| Compound | Space group | Case | Method | Remark | Result |
|---|---|---|---|---|---|
| tetragonal Fe2 Mn1 Ni2 Pd1 | P4mm | - | vdW-DF | - | DOS near E<sub>F</sub> (about ±0.2 eV) 0.747 states/eV per atom; spin polarization around the Fermi energy -50.30 %; max. atomic spin moment m<sub>s</sub> 3.411 μ_B |
| HgZn2Te3 | Imm2 | (010) surface, 13.2 Å film | GGA-PBEsol | - | calculated energy gap 1.0 eV |
| triclinic Ga3 N5 Sr3 | P-1 | - | r²SCAN | - | lattice parameter along the a axis 5.932 angstrom; lattice parameter b 7.212 angstrom; unit-cell parameter c 8.684 angstrom |
| tetragonal Mg1 P1 Sn1 | P4/nmm | (100) facet, 8.8-Å-thick slab | HSE | - | E<sub>vac</sub> − E<sub>F</sub> 3.5 eV |
| LaPu2B6C3 | R-3m | - | SOGGA | not the ground state | ΔE<sub>f</sub> -0.5 eV atom⁻¹ |
| monoclinic ordered PbMg<sub>0.5</sub>Cd<sub>0.5</sub>SnSe<sub>3</sub> | C2 | - | mTASK | - | photon energy at which the absorption coefficient reaches 10 μm⁻¹ 1.967 eV; optical reflectance for 589 nm light 39.70 %; refractive index n (λ = 589 nm) 4.247; k (589 nm) 0.801; refractive index n (λ = 193 nm) 1.159; k (193 nm) 1.726 |
| AlB2-type ZrB<sub>2</sub> | - | - | HSE | - | DOS near E<sub>F</sub> (about ±0.4 eV) 0.088 states/eV per atom |
| hexagonal C1 Nb1 Sn1 V1 | P-6m2 | (11-20) facet, 4.7-Å-thick slab | GGA-PBEsol | - | E<sub>vac</sub> − E<sub>F</sub> 3.9 eV |
| tetragonal Ag1 Cu1 Mg1 | P4/nmm | (001) facet, 10.0-Å-thick slab | TASK | - | E<sub>vac</sub> − E<sub>F</sub> 3.3 eV |
| Li2S | Pnma | (010) surface, 3.8 Å film | HISS | - | conduction band minimum below the vacuum level 1.4 eV |
| hexagonal H1 Na3 Te1 | P6<sub>3</sub>/mmc | P dopant on a Te site, 1 out of 6 | mBJ | - | net magnetic moment of the simulation cell (spin only) 1 μ_B; max. atomic spin moment m<sub>s</sub> 0.380 μ_B |
| Sc2S3 | Fddd | Na substituting for Sc (site 1 of 2), 1 in 16 | r2SCAN+D3(BJ) | doubtful: it includes the strain energy of another functional's geometry | substitution energy E<sub>sub</sub> 5.9 eV |
| Hf2FeCu | Fm-3m | (110) surface, 6.7 Å film | r2SCAN+rVV10 | - | DOS near E<sub>F</sub> (about ±0.2 eV) 0.654 states/eV per atom; spin polarization around the Fermi energy -11.91 %; max. atomic spin moment m<sub>s</sub> 1.826 μ_B |
| tetragonal Cu6 Pd1 Rh1 | P4/mmm | neutral Rh-on-Pd antisite defect, 32-atom supercell, elemental reference states | r2SCAN+SOC | doubtful: it includes the strain energy of another functional's geometry | E<sub>form</sub> 0.6 eV |
| orthorhombic Cu1 Hf1 K1 S3 | Cmcm | neutral Cu monovacancy, 36-atom supercell, elemental reference states | r²SCAN | - | E<sub>form</sub> 1.2 eV |
| BaSi2-type SrGe<sub>2</sub> | - | La dopant on a Sr site (9-fold site), 1 out of 8 | DFT-LDA | doubtful: it includes the strain energy of another functional's geometry | substitution energy E<sub>sub</sub> -0.2 eV |
| PuCl3 | P63/m | (0001) surface, 6.2 Å film | r²SCAN | doubtful | E<sub>vac</sub> − E<sub>F</sub> 4.8 eV |
| hexagonal Co1 Nb1 P1 | P-62m | - | GGA-PBEsol | without LO-TO splitting | highest phonon wavenumber at q = 0 (without LO–TO splitting) 409 cm-1 |
| La4PoTe3 | Pm-3m | neutral Po vacancy, 32-atom cell | v2-sregTM | - | DOS near E<sub>F</sub> (about ±0.4 eV) 0.745 states/eV per atom |
| trigonal ordered Cs<sub>0.5</sub>Na<sub>0.5</sub>CdSb | P-3m1 | (11-20) facet, 4.8-Å-thick slab | r2SCAN+D3(BJ)-ATM | - | E<sub>surf</sub> 0.4 J m⁻² |
| rhombohedral ordered In<sub>1.5</sub>Ga<sub>0.5</sub>S<sub>1.5</sub>Se<sub>1.5</sub> | R3 | neutral Ga monovacancy, 40-atom supercell, elemental reference states | rMS-RPBEl | doubtful: it includes the strain energy of another functional's geometry | E<sub>form</sub> 3.5 eV |
| monoclinic Lu4 Sc2 Si1 Zn5 | Cm | - | GGA-PBEsol | - | DOS near E<sub>F</sub> (about ±0.4 eV) 0.678 states/eV per atom; ΔE<sub>mix</sub> vs. Cmmm Sc<sub>6</sub>Zn<sub>5</sub>Si and Cmmm Lu<sub>6</sub>Zn<sub>5</sub>Si 7.511 meV atom⁻¹ |
| tetragonal Co4 Ga5 Mn1 | P4/mmm | - | DFT-LDA | - | DOS near E<sub>F</sub> (about ±0.2 eV) 0.508 states/eV per atom; spin polarization around the Fermi energy -1.83 %; max. atomic spin moment m<sub>s</sub> 2.326 μ_B |
| As2 Se1 Te2 | - | two-dimensional crystal | GGA-PBEsol | - | VBM depth below vacuum 4.9 eV |